Simulation summary

- polar orthorhombic (Pca21) Hf0.5Zr0.5O2 with Al on 6.25% of the cation sites and Cl on 3.12% of the anion sites, stress-free, one quasi-random Hf15Zr15Al2O62Cl2 cell, lowest unconstrained path found for polarization reversal in 32 formula units: DFT-LDA (remark: not checked against measurements) ΔEsw (switching barrier) 33.8 meV per formula unit